{"compound": "Pt2B", "space_group": "Pnnm", "method": "LDA", "heat of formation [eV/atom]": -0.24}
{"compound": "MgZn7S6O2", "space_group": "P3m1", "method": "r²SCAN", "heat of formation [eV/atom]": -1.20}
{"compound": "Sr2AgO4", "space_group": "I4/mmm", "method": "LDA", "heat of formation [eV/atom]": -2.12}
{"compound": "Ba3S2Se", "space_group": "P-3m1", "method": "r²SCAN", "heat of formation [eV/atom]": -2.41}
{"compound": "BaTl2S4", "space_group": "Cccm", "method": "LDA", "remark": "doubtful: it includes the strain energy of another functional's geometry", "heat of formation [eV/atom]": -0.83}
{"compound": "TiCr5Se6", "space_group": "P-31m", "method": "PBEsol", "remark": "doubtful", "heat of formation [eV/atom]": -0.38}
{"compound": "LaPtGa2Al", "space_group": "Imm2", "method": "LDA", "heat of formation [eV/atom]": -0.87}
{"compound": "BaMoAsO6", "space_group": "P312", "method": "vdW-DF2", "remark": "doubtful", "heat of formation [eV/atom]": -2.24}
{"compound": "NbS2F2", "space_group": "P-1", "method": "HSE06+D3(BJ)", "heat of formation [eV/atom]": -1.99}
{"compound": "TaW3CN3", "space_group": "P3m1", "method": "HSE06", "heat of formation [eV/atom]": 0.01}
{"compound": "Ti2PtAg", "space_group": "P4/mmm", "method": "PBEsol", "heat of formation [eV/atom]": -0.42}
{"compound": "SrZn2AgGa", "space_group": "I4mm", "method": "r2SCAN+SOC", "remark": "doubtful: it includes the strain energy of another functional's geometry", "heat of formation [eV/atom]": -0.30}
{"compound": "Be3Mn3Se4Te2", "space_group": "P3m1", "method": "r²SCAN", "remark": "not the ground state", "heat of formation [eV/atom]": -0.64}
{"compound": "In5P2As2Sb", "space_group": "R3m", "method": "r²SCAN", "heat of formation [eV/atom]": -0.32}
{"compound": "chalcopyrite InGaAs2", "method": "r2SCAN+SOC", "heat of formation [eV/atom]": -0.42}
{"compound": "BaPb2O3", "space_group": "C2/c", "method": "AM05", "heat of formation [eV/atom]": -1.63}
{"compound": "Nb2Ta2CN2", "space_group": "Imm2", "method": "r2SCAN+SOC", "heat of formation [eV/atom]": -0.95}
{"compound": "Cs2Ga2As2O", "space_group": "C2/m", "method": "SevenNet-l3i5 (machine-learned potential)", "heat of formation [eV/atom]": -0.79}
{"compound": "YHOSe", "space_group": "P2_1/m", "method": "r2SCAN+D3(BJ)", "heat of formation [eV/atom]": -2.22}
{"compound": "CaHg2Zn2S5", "space_group": "R3m", "method": "r²SCAN", "heat of formation [eV/atom]": -0.86}
{"compound": "Zr4Bi3AsSe4", "space_group": "Cm", "method": "PET-OMAD-S (machine-learned potential)", "heat of formation [eV/atom]": -0.85}
{"compound": "Ca2MgSe3", "space_group": "Immm", "method": "r²SCAN", "heat of formation [eV/atom]": -2.00}
{"compound": "TaWMoRu", "space_group": "F-43m", "method": "PBEsol", "heat of formation [eV/atom]": -0.09}
{"compound": "V2MoSi", "space_group": "P42/mmc", "method": "BEEF-vdW", "remark": "doubtful: it includes the strain energy of another functional's geometry", "heat of formation [eV/atom]": -0.45}
{"compound": "HfNbF6", "space_group": "Fm-3m", "method": "r²SCAN", "remark": "doubtful: a missing or small moment may come from starting with too little spin, or none", "heat of formation [eV/atom]": -3.16}
{"compound": "Sb2GeO5", "space_group": "Cmc2_1", "method": "MACE-MPA-0 (machine-learned potential)", "heat of formation [eV/atom]": -1.57}
{"compound": "HfSn2S5Se", "space_group": "P3m1", "method": "rVV10", "heat of formation [eV/atom]": -0.85}
{"compound": "spinel ZnV2O4", "method": "PBEsol", "remark": "not the ground state", "heat of formation [eV/atom]": -2.08}
{"compound": "Sn2Cd3Se2Te3", "space_group": "R3m", "method": "optB88-vdW", "remark": "doubtful: it includes the strain energy of another functional's geometry", "heat of formation [eV/atom]": -0.36}
{"compound": "GaPOSe3", "space_group": "P1", "method": "PBEsol", "heat of formation [eV/atom]": -0.66}
{"compound": "ScAuAg2", "space_group": "P4mm", "method": "SevenNet-0 (machine-learned potential)", "heat of formation [eV/atom]": -0.43}
{"compound": "ZrPd2Mg", "space_group": "Fm-3m", "method": "r²SCAN", "heat of formation [eV/atom]": -0.71}